First-principles data

r2SCAN+rVV10 predicts that digallium pentatelluride (Ga2Te5) (space group No. 36) (temperature: 300) has a lattice thermal conductivity along c at 300 K by the Boltzmann equation in r2SCAN of 0.70 W/(m K).

r2SCAN predicts that Li2CuVSe2S2 (space group No. 3) (temperature: 300) has a lattice thermal conductivity along c at 300 K by the Boltzmann equation in r2SCAN of 6.90 W/(m K).

r2SCAN gives MgSe2 (space group No. 58) (temperature: 300) a lattice thermal conductivity along c at 300 K by the Boltzmann equation in r2SCAN of 8.85 W/(m K).

r2SCAN+rVV10 predicts that MgBe4S5 (space group No. 82) (temperature: 300) has a lattice thermal conductivity along c at 300 K by the Boltzmann equation in r2SCAN of 33.86 W/(m K).